First-principles data

## In vacancy near the In-terminated InP(001)/Al₂O₃ interface, InP side of interface 1 (upper cation-terminated (001) face, against Al₂O₃), 1.2 Å deep, coordinated by 2 O + 2 P
HISS results
remark: one site in one model; a metastable level in HSE06; the defect moves or rebonds away from this site; a charge may be bound only by the small cell; the same calculation in HSE06 missed its lab check
defect transition level (+3/+2) above EV of InP: 0.90 eV